First-principles data

Formula & System & Theory & Remark & Gibbs energy of the first transition state relative to the separated reactants (Si-O forms and H transfer, 25 °C) [kJ/mol] \\
\hline
aqueous H$_2$O$_2$/HCl oxidation of the edge SiF$_2$-Si bond on an H-terminated Si10 cage representing Si(100) & 3 additional explicit water molecules, 1 M preassociated etchant, stepwise oxidation & ωB97M-V/SMD//B3LYP-D4 & this method missed its lab check; in ωB97M-V/SMD it lies below a neighboring minimum, so is no barrier from that side & 52.3 \\